crystal & symmetry & case & functional & remark & result \\
\hline
TiSi2-type RuAl2 & - & (100) biaxial strain, ε = -0.5% & DFT-PBEsol & - & strain-induced change in total energy 0.875 meV/atom; avg. in-plane stress (+ = tension) -2.065 GPa \\
LiAg4Br5 & I4/m, No. 87 & - & hybrid DFT (HSE06) & - & computed minimum direct energy gap 3.267 eV \\
HfTi2In & P4/mmm & - & hybrid DFT (HSE06) & doubtful & ⟨v_F⟩ 4.092 10⁵ m/s \\
RuRh2Ag & P4/mmm & - & DFT (r2SCAN) & - & calculated density 11.86 g cm⁻³; ⟨d_NN⟩ 2.654 angstrom; unit cell dimension a 2.722 angstrom; c-axis length 7.837 angstrom; mean distance between the silver site and the 12 closest atoms 2.819 angstrom \\